- ordered PdIn0.75Al0.25 (space group #146): r2SCAN+SOC electronic DOS in a window of about ±0.4 eV centered on the Fermi energy 0.286 states/eV per atom
- Y4ZrSi3 (space group #162), vanadium-on-Zr substitution, substitution level 1/4: PBEsol electronic DOS in a window of about ±0.4 eV centered on the Fermi energy 0.749 states/eV per atom, electron spin polarization in an energy window around EF -3.89 %, total magnetic moment per cell 1.227 μ_B, largest local spin magnetic moment μ_spin 1.239 μ_B
- SrAg5Al7 (space group #44), Pd_Ag center (12-fold site), dopant: Pd, 20%: r2SCAN+SOC electronic DOS in a window of about ±0.4 eV centered on the Fermi energy 0.278 states/eV per atom
- RuRh3 (space group #221), v_Ru^{0} center, 32 atoms/cell: vdW-DF-cx electronic DOS in a window of about ±0.4 eV centered on the Fermi energy 1.214 states/eV per atom
- Co2ZrSi2 (space group #139): AM05 electronic DOS in a window of about ±0.4 eV centered on the Fermi energy 0.595 states/eV per atom
- Ti5VC3N3 (space group #6), O_N center (next to 5 Ti and 1 V), substitution level 1/6: PBEsol electronic DOS in a window of about ±0.4 eV centered on the Fermi energy 0.364 states/eV per atom
- HfPd4Al3 (space group #166): PBEsol electronic DOS in a window of about ±0.4 eV centered on the Fermi energy 0.454 states/eV per atom
- Pd9SnPb2 (space group P-3m1): r²SCAN electronic DOS in a window of about ±0.4 eV centered on the Fermi energy 0.450 states/eV per atom, excess enthalpy over a mechanical mixture of Pm-3m Pd3Sn and Pm-3m Pd3Pb 1.821 meV atom⁻¹
- MgAu8Al2 (space group P-1): HSE12s electronic DOS in a window of about ±0.4 eV centered on the Fermi energy 0.202 states/eV per atom
- CaNbPd6 (space group P4/mmm), Mg substituting for Ca, 1 in 4: r²SCAN electronic DOS in a window of about ±0.4 eV centered on the Fermi energy 0.401 states/eV per atom
- HfPtNi4 (space group #216), Co_Pt center, substitution level 1/4: r²SCAN (remark: doubtful: the cells may be in different spin or electronic states, so their differences needn't come from the stated change) electronic DOS in a window of about ±0.4 eV centered on the Fermi energy 0.822 states/eV per atom
- TiCuAl (space group #187): HISS electronic DOS in a window of about ±0.4 eV centered on the Fermi energy 0.482 states/eV per atom
- Fe11Si5 (space group Pm-3m), Ge substituting for Si (site 2 of 3), 1 in 10: OFR2 electronic DOS in a window of about ±0.4 eV centered on the Fermi energy 0.750 states/eV per atom, total magnetic moment per cell 24.92 μ_B, largest local spin magnetic moment μ_spin 2.611 μ_B
- NiAu4Cu2 (space group #139), Cd_Au center, dopant: Cd, 6.25%: WC electronic DOS in a window of about ±0.4 eV centered on the Fermi energy 0.483 states/eV per atom
- Ca2ZrPd9 (space group P4/mmm), Co substituting for Pd (site 3 of 4), 1 in 18: WC electronic DOS in a window of about ±0.4 eV centered on the Fermi energy 0.646 states/eV per atom, electron spin polarization in an energy window around EF -28.15 %, total magnetic moment per cell 2.565 μ_B, largest local spin magnetic moment μ_spin 1.945 μ_B
- La2AgGa2 (space group #12): HSE06 electronic DOS in a window of about ±0.4 eV centered on the Fermi energy 0.601 states/eV per atom